Simulation summary

Compound  Case  Method  top of the slab's occupied states referenced to vacuum after the step once any gaseous product has left [eV]  Lowest unoccupied orbital energy of the slab on the vacuum scale after the step, once any gaseous product has left [eV]  Δμ⊥ per cell after the step vs. the surface before it (positive outward, any gas product removed) [e Å]
α-cristobalite SiO2(101) with 4.9 single silanols per nm²  reaction Si-O-H* + LaCp3 → Si-O-La(C5H5)2* + CpH (next cycle's ligand exchange; following O-H* + SiCl4 → O-SiCl3* + HCl and then O-SiCl3* + H2O → O-SiCl2(OH)* + HCl and then O-SiCl2(OH)* + H2O → O-SiCl(OH)2* + HCl and then O-SiCl(OH)2* + H2O → O-Si(OH)3* + HCl; the grafted Si is bonded to one O of the surface), 1.63 nm² cell  r2SCAN+rVV10  -5.44  -1.54  0.80